| compound | space group | system | theory | remark | result |
|---|---|---|---|---|---|
| Pd2CuAl | Cmmm | - | DFT (r2SCAN) | - | density of states within about 0.2 eV of the Fermi energy 0.270 states/eV per atom; avg. Fermi velocity vF 8.046 10⁵ m/s; direction-averaged ωp 6.060 eV; (ρλ)_avg over directions 11.72 10⁻¹⁶ Ω m² |
| Ga3AlPSb3 | Cm | +2% biaxial strain in the (010) plane, other dimensions held | DFT-PBEsol | - | minimum optical phonon frequency ω_min at the Γ point (imaginary modes negative) 48.79 cm⁻¹ |
| MoCu4 | I4/m | lattice fixed to that of MoNi4 | DFT-PBEsol | - | ρλ along the c-axis 10.15 10⁻¹⁶ Ω m² |
| Ba2LaTaO6 | C2/m | under biaxial strain of -3% in the (001) plane, other dimensions fixed | G0W0+BSE | - | n_BSE(589 nm) 2.158 |
| Hf2TiSe4Te2 | P3m1 | - | HSE06+D3(BJ) | - | cell volume per atom 24 Å³/atom |
| CdHg2MgTe4 | I-4 | - | DFT-PBEsol | - | θD from elastic constants 149.0 K |
| TiReS2Te2 | P3m1 | - | r2SCAN+D3(BJ)-ATM | - | cell volume per atom 23 Å³/atom |
| ZrPtGa2 | Cmcm | - | MS0 | - | formation energy -0.9 eV/atom |
| RbKNaTiOF5 | Imm2 | - | WC | doubtful: it includes the strain energy of another functional's geometry | excess enthalpy over a mechanical mixture of I4mm K2NaTiOF5 and I4mm Rb2NaTiOF5 1.060 meV per atom |
| K2InBr5 | C2 | - | MACE-MPA-0 (machine-learned potential) | - | bulk modulus 7 GPa |
| Sc2GeTe | P63/mmc | ε_[11-20] = +3.6%, uniaxial | MACE-MPA-0 (machine-learned potential) | - | strain energy 8.263 meV per atom; uniaxial stress (tension positive) 3.120 GPa |
| ordered Rb0.8K0.2H | R-3m | -2% biaxial strain parallel to (0001) | DSH | - | calculated Eg (direct) 5.851 eV |
| Ag2InBS4 | I-4 | - | DFT (r2SCAN) | - | minimum optical phonon frequency ω_min at the Γ point (imaginary modes negative) 27.58 cm⁻¹; ε∞ (isotropic average) 6.830; static refractive index n(0) averaged over directions 2.613 |
| TaV4W | F-43m | - | r2SCAN+SOC | - | density of states within about 0.2 eV of the Fermi energy 0.349 states/eV per atom |
| L12 CrPd3 | - | - | OFR2 | - | formation energy -0.1 eV/atom |
| Mg2CdBN3 | P63/mmc | - | mTASK | - | electron effective mass 0.17 m_0 |